formula & symmetry & case & method & remark & result \\
\hline
beta-Ga$_{2}$O$_{3}$ & - & calcium substituting for gallium, charge 0, spin 1/2, on the Ga site with 6 O at a mean 2.00 Å, about C1 symmetry, nucleus: Ca with 6 O at 2.14 to 2.32 Å, part of the defect, 2.32 Å from the atom with the most spin & r²SCAN on HSE06 geometries & - & C$_{Q}$(⁴³Ca) -3.71 MHz; net spin within the atom's Voronoi cell -0.003 electrons \\
cubic Y$_{2}$O$_{3}$ & - & calcium–calcium defect pair ($\mathrm{Ca_{Y}}$–$\mathrm{Ca_{Y}}$), charge -1, spin 1/2, on the Y site with 6 O at a mean 2.28 Å and the Y site with 6 O at a mean 2.28 Å, about C1 symmetry, nucleus: Ca with 6 O at 2.24 to 2.63 Å, part of the defect, 2.63 Å from the atom with the most spin & HSE & this charge is never the stable one & C$_{Q}$(⁴³Ca) -2.30 MHz; quadrupole asymmetry parameter 0.70; net spin within the atom's Voronoi cell 0.003 electrons; s-orbital spin population in the atom's PAW sphere -0.002 electrons; p-orbital spin population in the atom's PAW sphere 0.001 electrons \\
AlN (aluminum nitride) & - & zinc–calcium defect pair ($\mathrm{Zn_{Al}}$–$\mathrm{Ca_{Al}}$), charge +1, spin 3/2, about Cs symmetry, nucleus: Ca with 5 N at 2.19 to 2.74 Å, part of the defect, 2.22 Å from the atom with the most spin & PBEsol on HSE06 geometries & a state with opposed spins is lower; the ground state is unsure & C$_{Q}$(⁴³Ca) 2.35 MHz; net spin within the atom's Voronoi cell 0.100 electrons \\
monoclinic ZrO2 & P21/c & Ca on Zr's site next to Ta on Zr's site, charge -2, spin 1/2, about C1 symmetry, nucleus: Ca with 7 O at 2.22 to 2.43 Å, part of the defect, 3.31 Å from the atom with the most spin & PBEsol on HSE06 geometries & - & C$_{Q}$(⁴³Ca) -1.54 MHz; net spin within the atom's Voronoi cell 0.001 electrons \\